Calculated properties

Formula, Space group, Theory, Tuned share of exact exchange at short range [%], Spread of the Wannier function that it's tuned on [Å²]
chalcopyrite CuAlTe2, -, an optimally tuned hybrid (PBE-based), 25.8, 5.46
Cd2 P4 Si1 Sn1, "I-4, No. 82", an optimally tuned hybrid (PBE-based), 22.0, 3.13
Zr3SnO8, I-42m, an optimally tuned hybrid (PBE-based), 23.7, 1.54
Cd4Te3Se, Pmm2, an optimally tuned hybrid (PBE-based), 33.5, 3.59
La2GaN3, C2/c, an optimally tuned hybrid (PBE-based), 14.8, 2.71
calcium gallium arsenide (Ca3GaAs3), "Pnma, No. 62", an optimally tuned hybrid (PBE-based), 30.0, 3.20
magnesium mercury sulfide (MgHgS2), "P-4m2, No. 115", an optimally tuned hybrid (PBE-based), 28.8, 3.68
kesterite Cu2BeSnSe4, -, an optimally tuned hybrid (PBE-based), 25.2, 4.02
zinc hafnium nitride (ZnHfN2), "P3m1, No. 156", an optimally tuned hybrid (PBE-based), 19.2, 1.79
ZnCN2, I-42d, an optimally tuned hybrid (PBE-based), 30.2, 1.20
zinc tungsten oxide (ZnWO4), "P2/c, No. 13", an optimally tuned hybrid (PBE-based), 22.3, 1.08
barium hafnium oxide (Ba4Hf3O10), "I4/mmm, No. 139", an optimally tuned hybrid (PBE-based), 25.2, 1.55
Ge2 Na4 Te5, "P-1, No. 2", an optimally tuned hybrid (PBE-based), 36.5, 2.99
rosiaite-type PbSb2O6, -, an optimally tuned hybrid (PBE-based), 24.6, 0.93
silver magnesium gallium selenide (AgMgGaSe3), "I-42d, No. 122", an optimally tuned hybrid (PBE-based), 32.1, 2.41
potassium sodium aluminum arsenide (K2NaAlAs2), "Ibam, No. 72", an optimally tuned hybrid (PBE-based), 31.4, 3.37
silver mercury aluminum sulfide (AgHg2AlS4), "I-42m, No. 121", an optimally tuned hybrid (PBE-based), 28.2, 2.05
kesterite Ag2ZnSnTe4, -, an optimally tuned hybrid (PBE-based), 31.1, 3.18
Ag1 Ga1 Se1 Te1, "I2_12_12_1, No. 24", an optimally tuned hybrid (PBE-based), 31.1, 3.10